DFT results

| Formula | Space group | Case | Theory | Remark | Result |
|---|---|---|---|---|---|
| gaseous triaz | - | name: the neutral radical of the 1,3-diisopropyltriazenido ligand | ωB97M-V without VV10//ωB97X-D3(BJ) | not checked against measurements | static electronic polarizability (α$_{xx}$ + α$_{yy}$ + α$_{zz}$)/3 16.7 Å^3 |
| electron-impact ion-pair formation from gas-phase FeF(CO) giving Fe(CO)⁺ and F⁻ | - | - | PBE0-D3(BJ)//ωB97X-D3(BJ) | not checked against measurements | thermochemical onset at 0 K 9.06 eV |
| gas-phase dissociative ionization e⁻ + SiH2MeCl → SiHMeCl + H⁺ + 2 e⁻ | - | - | CCSD(T)//ωB97X-D3(BJ) | not checked against measurements | thermochemical onset at 0 K 17.55 eV |
| wurtzite GaN | P63mc | Ca on Ga's site, charge -1, no free-carrier scattering, 1e20 defects/cm³, averaged over directions | r²SCAN + T-matrix and Boltzmann transport | this method missed its lab check on dopants that give free carriers; the defect's scattering is probably a little low | suppression of the phonon thermal conductivity at room temperature 45 %; increase in inverse thermal conductivity at room temperature 3.4 m K/kW |